DFT results

Q: What does HSE give for CsZnAmS3 in Cmcm, #63?
A: The calculated least direct gap is 2.02 eV.

Q: What does r²SCAN give for Nd(OH)3 in P63/m?
A: The shear modulus is 25 GPa and the Young's modulus is 67 GPa.

Task: estimate the r2SCAN+rVV10 result for NiTe3(0001) in P-3m1, #164 (non-spin-polarized).
Answer: work function 4.86 eV

Q: What does r²SCAN give for CsRu8Si6As2 in P4/mmm, #123?
A: The calculated band gap is 0.00 eV.

Q: What does r2SCAN+rVV10 give for Cs4Ni2Te5S in C2?
A: The formation energy is -0.77 eV per atom.

Task: estimate the r²SCAN result for a neutral nitrogen vacancy defect (Vac_N) in CaMgZr2N4 in R3m, #160 (N-rich growth conditions).
Answer: formation energy 2.74 eV

Q: What does r²SCAN give for SmMgGe in I4/mmm (elements: metals)?
A: The energy of the cheapest swap of two unlike atoms is 2.36 eV.

Task: estimate the r2SCAN+rVV10 result for a neutral Te vacancy in CsAcTe2 in R-3m (Te-rich).
Answer: formation energy 4.62 eV

Task: estimate the r2SCAN+U result for CuCrO4 in Imma, #74.
Answer: volume 12.0 Å³ per atom

Task: estimate the r²SCAN result for the (010) surface of Sr8InSn7O24 in P-1.
Answer: surface energy 1.22 J/m²

Measurements on CuMnO2 (crednerite, C2/m) find a density of 5.49 g/cm³ (calculated from cell).
Task: estimate the r2SCAN+U result for CuMnO2 in Cmcm.
Answer: density 5.39 g/cm³ and energy above competing phases -17 meV/atom

Task: estimate the r²SCAN result for Mg4Ni4RuRh3In4(110) in P-43m, #215 (non-spin-polarized).
Answer: surface energy 1.46 J/m²